[hybrid DFT (HSE06)] Ca4Bi2O9 [P-3c1]: theoretical minimum direct energy gap = 3.21 eV
[hybrid DFT (HSE06)] Sr3Ga2O6 [R-3m]: theoretical minimum direct energy gap = 4.46 eV